First-principles data

Q: What does PET-OMAD-S+D3(BJ) (machine-learned potential) give for orthorhombic barium silicide (-1.5% (010) biaxial strain)?
A: The E(ε) − E(0) is 2.894 meV/atom and the average in-plane stress (σxx + σyy)/2 (tensile > 0) is -1.194 GPa.

Task: estimate the PET-OMAD-S (machine-learned potential) result for La3AuN3 [P4/mmm, tetragonal] ([100] axis strained by +2.25%, remaining dimensions unchanged).
Answer: E(ε) − E(0) 5.408 meV/atom and applied uniaxial stress (σ > 0 for tension) 3.739 GPa